Task: estimate the optB88-vdW//r²SCAN+rVV10 result for the reaction O-[C5H13O2Si]* + Mo(NtBu)2(NMe2)2 → O-Mo(NtBu)2(NMe2)* + [C5H13O2Si]NMe2 (Mo(NtBu)2(NMe2)2 = bis(tert-butylimido)bis(dimethylamido)molybdenum) at a full inhibitor layer of trimethoxy(propyl)silane (bound by Si(nPr)(OMe)3 + H* → SiC5H13O2* + CH4O; 2.8 per nm²), less one molecule per cell, on a-SiO<sub>2</sub> with a surface OH coverage of 4.1 per nm² (slab cell with a surface area of 1.45 nm²) (remark: not checked against measurements; an unconfirmed saddle; one patch of a glass that a learned potential made; the slab has a lower form).
Answer: transition-state energy relative to the separated reactants 1.08 eV and transition-state energy relative to the adsorbed state 2.44 eV